Within GGA-PBEsol, the band of the bend of OH bonded to Si (the higher in wavenumber of 2 such; one mode per cell) at the reacting site after the step O-H* + Hf(OiPr)4 → O-Hf(OiPr)3* + iPrOH on α-cristobalite SiO2(101) with 4.9 single silanols per nm² (1.6 nm² cell) (remark: not checked against measurements; another conformer than in r2SCAN+rVV10; the product may have lower forms; rough, from few k-points) is found to have an infrared intensity per cell, sum of the two in-plane polarizations of 58 km/mol.